Measurements on Lu2O3 (Ia-3) find a band gap of 5.8 eV (cubic).
Task: estimate the DFT-HSE06 result for cubic Lu2O3.
Answer: theoretical Eg 5.36 eV

Task: estimate the r²SCAN+rVV10 result for Ga2S2Se (space group I4_1md).
Answer: theoretical density 3.86 g/cc, E_hull (compound itself excluded from the hull) 9 meV/atom and cohesive energy 3.75 eV atom⁻¹

Q: What does DFT-r2SCAN give for CoSb2Sc3 (space group Pnma)?
A: The theoretical density is 5.69 g/cc, the E_hull (compound itself excluded from the hull) is 55 meV/atom, the cohesive energy is 4.46 eV atom⁻¹ and the DOS at the Fermi level is 0.45 per eV per atom.

Task: estimate the DFT-r2SCAN result for the CoIrV6 (100) surface (space group Pm-3).
Answer: γ_surf 3.02 J m-2

Task: estimate the DFT-r2SCAN result for Pt31S32Zr (space group Imm2).
Answer: site magnetic moment (max.) 0.29 Bohr magnetons, Js 0.00 T, absolute spin polarisation at the Fermi level 0.00 % and ferromagnetic stabilization energy relative to the lowest competing magnetic order -10 meV per magnetic atom

Q: What does DFT-r2SCAN give for the O16TcZn15 (10-1) surface (space group Cm)?
A: The γ_surf is 1.23 J m-2.

Task: estimate the DFT-r2SCAN result for Ir3LaTi2 (space group P6/mmm).
Answer: theoretical density 12.23 g/cc, cohesive energy 6.63 eV atom⁻¹ and DOS at the Fermi level 0.438 per eV per atom

Task: estimate the DFT-r2SCAN result for O6PaSr3 (space group R-3).
Answer: site magnetic moment (max.) 0.15 Bohr magnetons, Js 0.06 T and absolute spin polarisation at the Fermi level 100 %

Task: estimate the r²SCAN+U result for BaMnNa2O8V2 (space group P-3).
Answer: theoretical density 4.06 g/cc and E_hull (compound itself excluded from the hull) -22 meV/atom

Task: estimate the DFT-r2SCAN result for GeHf3Ru3Sb2 (space group P-62m).
Answer: theoretical density 12.00 g/cc, E_hull (compound itself excluded from the hull) 141 meV/atom, cohesive energy 5.79 eV atom⁻¹ and DOS at the Fermi level 0.50 per eV per atom

Task: estimate the r²SCAN+rVV10 result for Ba3Bi2Se6 (space group C2/m).
Answer: shear modulus 20 GPa and Young's modulus 53 GPa

Q: What does DFT-r2SCAN give for LiCdVO4 (space group Cmcm)?
A: The bulk modulus B is 97 GPa.